crystal & functional & Hirshfeld charge q_W in reactant 1 [e] & d(H–S) of the reacting bond in the second reactant [Å] & BO_Mayer(H–S) of the reacting bond in reactant 2 \\
\hline
the gas-phase addition WO2Cl2 + H2S → WO(OH)(SH)Cl2 & ωB97X-D3(BJ) & 0.78 & 1.34 & 0.99 \\